- tetragonal ZrZnAl2 [#123]: r2SCAN magnetization M 0.00 Bohr magnetons per atom
- chalcopyrite cadmium tin diphosphide [#122]: r2SCAN magnetization M 0.00 Bohr magnetons per atom